formula & system & method & remark & log kb (base 10, backward reaction, s⁻¹) at 250 °C \\
\hline
a-HfO2 (6.7 OH/nm²) & reaction HfCl4 → HfCl3* + Cl* at a full inhibitor layer of trimethoxy(propyl)silane (bound by Si(nPr)(OMe)3 + H* → SiC5H13O2* + CH4O; 2.5 per nm²), 1.19 nm² periodic slab, gas held at 10 Pa & transition-state theory on HSE06-D3(BJ)//r2SCAN+rVV10 & not checked against measurements; from a constrained structure, not a true saddle; in the adsorbed product the ligand only bridges to the surface; one patch of a glass that a learned potential made; the top may be a constrained point on the way into the layer; with estimated vibrations & 4.9 \\
Cu2O(100) with 5.6 bridging OH per nm² (a model of copper's native oxide) & reaction O-H* + Ru(PhEt)(Et-chd) → O-Ru(PhEt)(Et-chd·H)* (Ru(PhEt)(Et-chd) = (1-ethyl-1,4-cyclohexadiene)(ethylbenzene)ruthenium), 1.43 nm² cell, gas at 10 Pa & transition-state theory on r2SCAN+rVV10 & this method missed its lab check on sticking probabilities; a lower path may exist & 4.2 \\